DFT results

Crystal; Symmetry; Theory; Self-consistent anisotropy constant K in r2SCAN [MJ/m³]; Self-consistent anisotropy energy per magnetic atom in r2SCAN [meV]
tetragonal AcMnGe; P4/nmm, No. 129; r2SCAN with spin-orbit coupling, self-consistent; 5.19; 2.444